{"compound": "BaSr₂CaSe₄", "space_group": "P2/m, monoclinic", "method": "PET-OMAD-S+D3(BJ) (machine-learned potential)", "formation enthalpy [eV per atom]": -2.07}
{"compound": "ordered TaSe₀.₇₅S₁.₂₅", "space_group": "P3m1, trigonal", "system": "on the lattice of Pd4Se3S5", "method": "rVV10", "theoretical E_gap [eV]": 0.00}
{"compound": "GdSnAl3", "space_group": "I4mm", "method": "HSE03", "electronic DOS in a window of about ±0.2 eV centered on the Fermi energy [states/eV per atom]": 0.506, "DOS spin polarization near E_F [%]": 24.04, "maximum spin magnetic moment on a single atom [μB]": 7.218}
{"compound": "PbCd₅S₆", "space_group": "R3, rhombohedral", "system": "on the lattice of PbCd5Se6", "method": "PBEsol", "lowest ω_opt(Γ) (< 0 if imaginary) [cm-1]": 43.63}